First-principles data

| Formula | Space group | Case | Functional | Remark | Result |
|---|---|---|---|---|---|
| Mn$_{2}$Co$_{3}$Al(010) surface | Cmmm | 5.9 Å thick film | HSE06 | doubtful: it includes the strain energy of another functional's geometry | γ$_{surf}$ 1.6 J/m2 |
| LiTlSe$_{2}$ | I$\bar{4}$2d | - | TASK | - | calculated widest gap in the density of states around E$_{F}$ 1.689 eV; calculated E$_{gap}$ (HOMO-LUMO) 1.689 eV |
| In2ZrI6 | R-3 | sheet, 1 layer | r²SCAN | - | ionization potential 5.7 eV |
| Cs$_{2}$PbBrI$_{3}$ | Immm | - | HSE06 | - | calculated band gap E$_{g}$ 2.5 eV |